Within DFT-PBEsol, t-phase HfO2 (P42/nmc) with 6.25% Cd (cation-site basis) and 3.12% compensating O vacancies (O-site basis) (stress-free, one quasi-random Hf30Cd2O62 cell) (remark: not checked against measurements; the tetragonal cell is distorted, and is tetragonal only on average) is found to have a calculated band gap (counting any defect levels) of 3.53 eV.